PBE+D3 gives Ba3Mg2Bi3 (P-4m2) (at 3 GPa) (remark: doubtful: the average over energy may be far from the value at the Fermi level itself, and can even change the other way) an average DOS within approximately ±0.2 eV of the Fermi level of 0.348 states/eV per atom.

rev-vdW-DF2 predicts that cubic ordered RuGe0.5Si0.5 (Fm-3m, No. 225) has an average DOS within approximately ±0.2 eV of the Fermi level of 0.183 states/eV per atom and an average band velocity magnitude at EF of 8.420 10⁵ m/s.